Computed values

formula	space group	system	method	remark	result
NiPtFeMn	Pmmm	-	LAK	-	density of electronic states g(E) within roughly 0.2 eV on either side of the Fermi level 0.450 states/eV per atom; Fermi-surface average of v<sub>F</sub> 5.097 10⁵ m/s; spin polarization near the Fermi level -37.27 %; max. atomic spin moment m<sub>s</sub> 3.855 Bohr magnetons
Zr3Ta3Pb4	Amm2	-	vdW-DF-cx	-	density of electronic states g(E) within roughly 0.2 eV on either side of the Fermi level 0.544 states/eV per atom
Co2CeGe2	I4/mmm, no. 139	-	DFT-PBEsol	doubtful	density of electronic states g(E) within roughly 0.2 eV on either side of the Fermi level 1.487 states/eV per atom; spin polarization near the Fermi level 28.23 %
Cd2OTe	P3m1	at 4 GPa	MS2	-	density of electronic states g(E) within roughly 0.2 eV on either side of the Fermi level 0.243 states/eV per atom
Si<sub>4</sub>C<sub>3</sub>Ge	P3m1	pressurized to 3 GPa	rev-vdW-DF2	-	density of electronic states g(E) within roughly 0.2 eV on either side of the Fermi level 0.228 states/eV per atom
Pb<sub>3</sub>Si<sub>5</sub>	Pmm2	uniaxial strain ∥ [100]: +1%	DFT-PBEsol	-	density of electronic states g(E) within roughly 0.2 eV on either side of the Fermi level 0.259 states/eV per atom; strain energy E<sub>s</sub> 0.270 meV/atom; applied uniaxial stress (σ > 0 for tension) 0.409 GPa
Au	Im-3m	-	DFT-PBEsol	-	density of electronic states g(E) within roughly 0.2 eV on either side of the Fermi level 0.282 states/eV per atom; Fermi-surface average of v<sub>F</sub> 14.01 10⁵ m/s
Ta<sub>2</sub>Ni	Fm-3m	uniaxial strain ∥ [001]: -0.8%	WC	-	density of electronic states g(E) within roughly 0.2 eV on either side of the Fermi level 1.210 states/eV per atom